Calculated properties

r2SCAN+rVV10 run on Cmc21 Ag2GeS3(010) on P3121 BaZnO2(10-10) finished: work of interfacial separation = 1.17 J/m2, d_min (film–substrate) = 1.77 Å, interface dipole barrier = 1.27 eV
r2SCAN+rVV10 run on Li(110)/NbGa₃(112), lattice match 2 finished: work of interfacial separation = 1.76 J/m2, d_min (film–substrate) = 2.49 Å, ΔΦ (Li relative to NbGa₃) = -1.18 eV
r2SCAN+rVV10 run on Ge₄As₂Te₇(0001)/CaMg₂Bi₂(0001) finished: work of interfacial separation = 0.478 J/m2, d_min (film–substrate) = 2.94 Å, interface dipole barrier = 0.227 eV
r2SCAN+rVV10 run on TaIr₃(100)/TiN(100) finished: work of interfacial separation = 2.78 J/m2, d_min (film–substrate) = 2.14 Å, ΔΦ (TaIr₃ relative to TiN) = 2.20 eV
r2SCAN+rVV10 run on Ni₃P(110)/bcc W(110) finished: work of interfacial separation = 4.26 J/m2, d_min (film–substrate) = 2.37 Å, ΔΦ (Ni₃P relative to W) = -0.103 eV
r2SCAN+rVV10 run on Fm-3m NiSi2(110) on Fm-3m ThP(100) finished: work of interfacial separation = 1.68 J/m2, d_min (film–substrate) = 2.63 Å, ΔΦ (NiSi₂ relative to ThP) = 1.85 eV
r2SCAN+rVV10 run on P3121 Se(10-10) on P3221 SiO2(10-10) finished: work of interfacial separation = 0.470 J/m2, d_min (film–substrate) = 1.93 Å, interface dipole barrier = -1.66 eV
r2SCAN+rVV10 run on ThTe(110)/Hf₃Si₂(100) finished: work of interfacial separation = 2.18 J/m2, d_min (film–substrate) = 2.80 Å, ΔΦ (ThTe relative to Hf₃Si₂) = -0.789 eV
r2SCAN+rVV10 run on Fm-3m CoSi2(111) on Fm-3m Pt(111) finished: work of interfacial separation = 4.30 J/m2, d_min (film–substrate) = 2.27 Å, ΔΦ (CoSi₂ relative to Pt) = -0.640 eV
r2SCAN+rVV10 run on P42/mnm MgF2(100) on R-3m AgScO2(01-12) finished: work of interfacial separation = 0.597 J/m2, d_min (film–substrate) = 2.00 Å, interface dipole barrier = 0.885 eV
r2SCAN+rVV10 run on P63/mmc VP(10-10) on C2/m Lu2Si2O7(110) (remark: this method failed a lab check: work of separation) finished: work of interfacial separation = 0.622 J/m2
r2SCAN+rVV10 run on F-43m ZnSe(110) on Pmc21 InGaN2(100) [wurtzite (11-20)], fit 2 finished: work of interfacial separation = 0.801 J/m2, d_min (film–substrate) = 1.91 Å, interface dipole barrier = 0.945 eV